DFT results

Calculations on Ag solute substituting for Pt at the 60° dislocation with Burgers vector 1/2⟨110⟩ in Pt (Fm-3m) (b = 1/2⟨110⟩, line direction ⟨110⟩, slip plane (111), defect spacing of 8.3 Å along the line) with PBEsol (remark: the same calculation in r2SCAN missed its lab check in other metals) yield a binding energy to the dislocation (positive if they attract) of 0.22 eV.
Calculations on the gas-phase reaction ZnEt2(NHMe2) → ZnEt2 + HNMe2 with a collision-limit estimate on ωB97M(2)//PBE0-D3(BJ) (remark: not checked against measurements; at the collision or kT/h limit) yield a log10 of an upper bound on the high-pressure rate constant in s⁻¹ (200 °C) of 13.0.
Calculations on a Ga atom (neighbours O at 1.82, 1.83 and 1.85 Å; H at 1.62 Å; nearest metal Zn at 3.16 Å; 1.62 Å from the defect) at an O vacancy holding one H (charge -1; as H on metal; the missing O was bonded to 2 In and 1 Ga; nearest metals Ga at 1.7 Å, In at 1.9 Å, Ga at 3.3 Å, Zn at 3.6 Å and In at 3.7 Å) in a-InGaZnO4 (low density, 4.75 g/cc) with HSE06 on r²SCAN geometries (remark: such values missed their lab check; a learned potential made the glass; it may ionize in a larger cell; metals trap two of the electrons, and in HSE06 such forms are almost never as stable as charge +1) yield a quadrupole coupling C_Q of ⁷¹Ga of 8.3 MHz and a field-gradient asymmetry η of 0.15.
With r²SCAN+rVV10, we obtain for an unsupported 12-cation-layer HfO2 (110) slab cleaved from the monoclinic P21/c phase (adsorbate-free) (remark: not checked against measurements) a mean cation Bader charge in cation layer 1 (counted from the surface, mean of both faces) of 2.58 e, a mean cation Bader charge in cation layer 2 (counted from the surface, mean of both faces) of 2.63 e, a mean cation Bader charge in cation layer 3 (counted from the surface, mean of both faces) of 2.65 e, a mean cation Bader charge in cation layer 4 (counted from the surface, mean of both faces) of 2.65 e, a mean cation Bader charge in cation layer 5 (counted from the surface, mean of both faces) of 2.65 e and a mean cation Bader charge in cation layer 6 (counted from the surface, mean of both faces) of 2.65 e.
With transition-state theory on rev-vdW-DF2 on r²SCAN+rVV10 geometries, we obtain for one He atom in amorphous Al3O3N (remark: not checked against measurements; a learned potential made the glass; uncertain by an order of magnitude or more; a real film may be far more permeable) a log10 of the permeability in mol/(m s Pa) (dilute gas, 25 °C, median over 5 cells) of -47.1, a log10 of the permeability in mol/(m s Pa) (dilute gas, 200 °C, median over 5 cells) of -34.7 and a log10 of the permeability in mol/(m s Pa) (dilute gas, 400 °C, median over 5 cells) of -28.4.
With LAK on r²SCAN geometries, we obtain for an O atom (neighbours Ga at 1.75 Å (which has 3 O), Ga at 1.78 Å (4 O); 3.68 Å from the defect) at an O vacancy holding one H (charge 0; as H on metal; the missing O was bonded to 2 Ga and 2 Zn; nearest metals Zn at 1.9 Å, Ga at 2.1 Å, Ga at 2.1 Å, Zn at 2.3 Å and Zn at 3.2 Å) in amorphous Ga-Zn mixed oxide with a molar Ga-to-Zn ratio of 1:1 (remark: a learned potential made the glass; this form is never the stable one in HSE06) a net s spin on the atom (in its PAW sphere) of 0.004 electrons and a net p spin on the atom (in its PAW sphere) of 0.138 electrons.
Calculations on interstitial H in amorphous In-Ga oxide (In:Ga = 3:1) (180-atom sample no. 8) with r²SCAN + transition-state theory (remark: a learned potential made the glass; the activation energy is too high, to judge by measurements) yield an activation energy of the defect's diffusivity (charge +1, 100 to 400 °C) of 1.45 eV and a log10 of the diffusivity's Arrhenius prefactor in cm²/s (charge +1, 100 to 400 °C) of -1.8.
Calculations on the reaction Me-amd* + CH3OH* → HMe-amd* + CH3O* on Ni(111) (HMe-amd: N,N'-dimethylacetamidine, Me-amd: N,N'-dimethylacetamidinate) with optB88-vdW//rev-vdW-DF2 (remark: not checked against measurements) yield a reaction energy (each species adsorbed separately) of -0.27 eV.